CaNi2O5 [Pmmn], (100)-oriented surface, 3.6 Å film / vdW-DF2 / largest spin moment on one atom: 0.584 μB
Ag2CuAl2 [R-3m], (0001)-oriented surface, 10.7 Å film / EAM (force field) / surface energy: 0.8 J/m²
FeNi3B2 [C2], neutral missing nickel atom (next to 4 B, 4 Fe and 7 Ni), 36-atom cell, from the pure elements / PBEsol / formation energy: 1.8 eV
TiMnO4 [P21/c], neutral missing oxygen atom (next to 2 Mn and 1 Ti), 36-atom cell / PBEsol / net spin moment of the cell: 0.000 μB / largest spin moment on one atom: 2.842 μB
InSb-IV [Cmcm], indium-site silver (site 2 of 2), 1 in 12 / PBEsol / density of states within about 0.4 eV of the Fermi level: 0.392 states/eV per atom
GeTiTe3, neutral missing titanium atom in a sheet, 30-atom cell, from the pure elements / r2SCAN+D3(BJ) (remark: doubtful: it includes the strain energy of another functional's geometry) / formation energy: 2.3 eV
Mg2SeTe [Cm], selenium-site arsenic (site 2 of 2), 1 in 12 / LDA (remark: doubtful: it includes the strain energy of another functional's geometry) / substitution energy: 2.9 eV
BaPbSn2O6 [Pmm2], neutral barium antisite on the lead site, 40-atom cell, from the pure elements / r2SCAN / formation energy: -4.5 eV
Ni3Pt [P63/mmc] / r2SCAN / transverse speed of sound in a polycrystal: 2.457 km/s / elastic Debye temperature: 358.9 K
Ga4P2SbAs [Pm] / HSE03 / calculated band gap: 0.6 eV
SrNi2Ge2 [I4/mmm], (101) surface, 3.8 Å film / r2SCAN (remark: doubtful) / work function: 4.5 eV
Ca3Mg4La [P4/mmm], (110)-oriented surface, 8.3 Å film / r2SCAN (remark: doubtful) / density of states within about 0.2 eV of the Fermi level: 1.081 states/eV per atom
Bi2STeCl2 [P3m1], chlorine-site oxygen (site 1 of 2), 1 in 8 / LDA (remark: doubtful: the moment doesn't fit the electron count, so bands are partly filled on this k-mesh) / calculated widest gap near the Fermi level: 0.436 eV / calculated gap between filled and empty levels: 0.000 eV
Rh5Ge3, film with its surfaces parallel to the (100) planes, about 14 Å thick / PBEsol / density of states within about 0.2 eV of the Fermi level: 0.668 states/eV per atom
ZrNb2C2 [Immm] / PET-OMAD-S (machine-learned potential) / volume: 14 Å³ per atom
HfZr2Rh2NiAl3 [Amm2], (010) surface, 6.1 Å film / WC (remark: doubtful) / density of states within about 0.2 eV of the Fermi level: 0.984 states/eV per atom
TaMoN [P4/nmm], molybdenum-site antimony, 12.5% Sb / PBEsol / density of states within about 0.4 eV of the Fermi level: 0.300 states/eV per atom
TaTi3Cu6Ga2 [Cm] / PET-OMat-S (machine-learned potential) / transverse speed of sound in a polycrystal: 2.262 km/s / elastic Debye temperature: 312.0 K
Nb6Mn3O11 [P-3m1], neutral argon interstitial, 40-atom cell / r2SCAN (remark: not the ground state) / net spin moment of the cell: 30 μB / largest spin moment on one atom: 4.427 μB
DyAgCu4 [F-43m], silver-site indium, 1 in 4 / r2SCAN (remark: doubtful: the cells may be in different spin or electronic states, so their differences needn't come from the stated change) / substitution energy: -1.0 eV
Si3As4 [P-43m], arsenic-site phosphorus, 1 in 16 / PBE0@PBE / calculated widest gap near the Fermi level: 1.512 eV / calculated gap between filled and empty levels: 1.512 eV
Ga4TeSeS2 [Cm] / HSE06+D3(BJ) / onset of strong absorption (10 per μm): 3.409 eV / reflectance at 589 nm: 24.09 % / refractive index at 589 nm: 2.925 / extinction coefficient at 589 nm: 0.089 / refractive index at 193 nm: 2.283 / extinction coefficient at 193 nm: 2.229
TaCo6Al [P4/mmm] / optPBE-vdW / magnetic moment: 0.2 μB per atom
MnFeAl [P4/nmm], (100)-oriented surface, 7.0 Å film / rev-vdW-DF2 / magnetic moment: 1.2 μB per atom